TaV3Pt8Ni4 [I222] | GGA-PBEsol | V/N: 14 Å³ per atom
Bi3SbSe2Te4 [#8] | HSE06+D3 | V/N: 32 Å³ per atom
TiCuGa [#189] | PET-OMat-S (machine-learned potential) | V/N: 15 Å³ per atom
BaCaAg2Zn2 [#164] | r²SCAN+SOC | V/N: 25 Å³ per atom
K2SrCdBi2 [#115] | r²SCAN | V/N: 39 Å³ per atom
CaC4O4 [#141] | HSE | V/N: 14 Å³ per atom
MgHgZn2Te2Se2 [#5] | HSE | V/N: 28 Å³ per atom
BaSrSnS4 [#11] | r²SCAN | V/N: 29 Å³ per atom
Bi2Sb2SeTe5 [#10] | rev-vdW-DF2 | V/N: 33 Å³ per atom
HfTi3Ge2 [Fmm2] | HSE | V/N: 17 Å³ per atom
TiIrO4 [I41md] | MS-PBEl | V/N: 11 Å³ per atom
Hf3Sc3Ru4Ga2 [#139] | HISS | V/N: 17 Å³ per atom
PdPtCuAl [Fmmm] | PET-OMAD-S (machine-learned potential) | V/N: 14 Å³ per atom
Nb4CoNi5Al2 [#38] | GGA-PBEsol | V/N: 13 Å³ per atom
Mn3CoNi4Al8 [I4/mmm] | r²SCAN (remark: doubtful) | V/N: 12 Å³ per atom
Ba2ThAg2Se5 [#12] | HSE | V/N: 29 Å³ per atom